Computed values

1. MgO: PBEsol calculated bandgap energy 4.37 eV; vs observed: band gap 7.8 eV (rock-salt, approximate)
2. Mn2CuAl [Pmmm]: PBEsol calculated bandgap energy 0.00 eV